| compound | system | functional | remark | result |
|---|---|---|---|---|
| H-covered Si(001)-2×1 with rebonded SB steps | reaction AsH3(g) + H* → AsH2* + H2(g) (exchange with a surface group; the two bonds swap partners) at a surface Si atom that is rebonded to a step, 4.73 nm² cell | HSE06-D3(BJ)//r2SCAN+rVV10 | not checked against measurements | adsorption energy prior to reaction, negative for binding -0.37 eV; reaction energy after desorption of the gaseous product, relative to the separated reactants -0.50 eV; product-complex energy relative to the separated reactants (products adsorbed, not yet desorbed) -0.57 eV; E_des of the gaseous product 0.07 eV |
| α-quartz SiO2(0001) with 9.7 geminal silanols per nm² | etch step (*O)SiF3 + NH3(g) → *OH + SiF3(NH2)(g) (NH3 breaking the last Si-O back bond; once the site has reacted with 1 HF), 1.44 nm² cell | HSE06-D3(BJ)//r2SCAN+rVV10 with a ωB97M-V cluster correction | not checked against measurements | pre-reaction adsorption energy (negative = favorable) -0.76 eV; relative energy of the separated products (separated reactants = 0) 0.83 eV; adsorbed product complex energy with respect to the isolated reactants 0.02 eV |
| hydrogen-terminated (100) surface of Si0.5Ge0.5 (2×1 reconstruction, one H per dimer atom) | reaction Si-H* + BCl3 → Si-BCl2* + HCl (ligand exchange on a hydrogen-ended surface), slab model with a 1.22 nm² lateral cell | r2SCAN+rVV10 | not checked against measurements; one random arrangement of the alloy | adsorption energy prior to reaction, negative for binding -0.28 eV; reaction energy after desorption of the gaseous product, relative to the separated reactants 0.56 eV; product-complex energy relative to the separated reactants (products adsorbed, not yet desorbed) 0.38 eV; E_des of the gaseous product 0.19 eV |